According to r²SCAN+rVV10, AgCu2SbO4 [C2/c] has a volume of 11.9 Å³ per atom.

According to r2SCAN, Cs12BaI14 [R-3] has a formation energy of -1.80 eV per atom.

According to r²SCAN+rVV10, NaMoAsS [Pm] has a formation energy of -0.74 eV per atom.

At the r²SCAN+rVV10 level, RhBi2 [P21/c] shows a bulk modulus of 98 GPa.